DFT results

triclinic In₄P₃Sb (space group P1, no. 1)
functional: r²SCAN-L
remark: doubtful: the k-points may have missed a band edge, or a crossing of bands
calculated E_LUMO − E_HOMO: 0.065 eV